crystal, space group, method, remark, net magnetization [Bohr magnetons per atom]
InZnPS, "R3m, no. 160", B3LYP, -, 0.0
EuOI, P4/nmm, r²SCAN+rVV10, -, 2.0
V₂In₂O₇, "C2/m, no. 12", r²SCANh, -, 0.2
TiDyGe, "P4/nmm, no. 129", DFT-r2SCAN, 4f moments left out, 0.2
Ti₇Al₂O₁₅, "C2/m, no. 12", DFT-r2SCAN, the magnetic order is undecided, 0.1
GeSb2O5, Cmc21, DFT-HSE06, -, 0.0
Na2AgP, Cmcm, DFT-r2SCAN, -, 0.0
Nb2H, C222, r²SCAN+rVV10, -, 0.0
Rh₂FeMn₃As₃, "Amm2, no. 38", DFT-r2SCAN, -, 1.0
Fe₂MnGe₃, "Cmmm, no. 65", DFT-r2SCAN, -, 0.0
LiGd, P4/nmm, DFT-r2SCAN, -, 0.0
Au8Sc7TiS16, R-3m, r²SCANh, -, 0.0
MgCu₂SiTe₃S, "Cm, no. 8", r²SCAN+rVV10, -, 0.0
o'-P2O5, Pnma, r²SCAN+rVV10, -, 0.0
In₂Ca₅Sb₆, "Pbam, no. 55", DFT-r2SCAN, -, 0.0
Pa₂Pr₂O₇, "Fd-3m, no. 227", DFT-r2SCAN, 4f moments left out, 0.0
Cu₅Pd₄Ge, "P4/m, no. 83", DFT-r2SCAN, -, 0.0
Te₂O₃F₂, "P-1, no. 2", r²SCAN+D4, -, 0.0
α-aluminum arsenate, -, r²SCAN+rVV10, -, 0.0
LiMo3O8, C2/m, DFT-r2SCAN, -, 0.0
Nb₄SiC₂, "P6₃/mmc, no. 194", DFT-r2SCAN, -, 0.0
ScZrPb, P4/nmm, DFT-r2SCAN, -, 0.0
SnTi₂, "I4/mcm, no. 140", DFT-r2SCAN, -, 0.0
Cs2Cd3Te4, Ibam, r²SCAN+rVV10, -, 0.0
Cd₇PtSb₁₆, "I222, no. 23", r²SCAN+rVV10, -, 0.0
Sr₂BN₂I, "P2₁/m, no. 11", DFT-r2SCAN, -, 0.0
InHg₃, "Pm-3m, no. 221", DFT-r2SCAN, -, 0.0
Zn₂AuMg, "Fm-3m, no. 225", DFT-r2SCAN, -, 0.0
VCu₃Se₃S, "R3m, no. 160", DFT-r2SCAN, -, 0.0
Rh₃Ge₂Si, "P1, no. 1", DFT-r2SCAN, -, 0.0
AlScCO, "R-3m, no. 166", DFT-r2SCAN, -, 0.0
SrMg, Pm-3m, r²SCAN+rVV10, -, 0.0